formula, system, functional, remark, "infrared intensity (per cell, field normal to the surface) [km/mol]"
otherwise H-passivated (110) surface of Si, "band of the Si-H stretch of SiH bonded to three Si (3 modes per cell) at the reacting site before the step SiHCl3(g) → SiHCl2* + Cl* (at two bonded surface atoms (bare Si and bare Si)), computational cell 1.3 nm² in area", r2SCAN+rVV10, "not checked against measurements; this method's intensities are noisy on Si and Ge, and weak ones by twofold or more", 26